DFT results

[HSE06] cubic calcium fluoride, Y(Ca) (remark: shallow levels aren't counted): highest stable charge = 1 e
[HSE06] cubic yttrium oxide, Al(Y)-Ca(Y) pair (remark: the host may rearrange around Al_Y–Ca_Y(+1); shallow levels aren't counted): highest stable charge = 1 e
[HSE06] cubic indium oxide, Sn(In)-Va(In) pair (remark: the host may rearrange around Sn_In–v_In(+2); shallow levels aren't counted): highest stable charge = 2 e
[HSE06] ordered Hf0.5Zr0.5O2 (Pc, No. 7), Ti(Hf), modeled as an ordered alloy (remark: the host may rearrange around Ti_Hf(+2); shallow levels aren't counted): highest stable charge = 2 e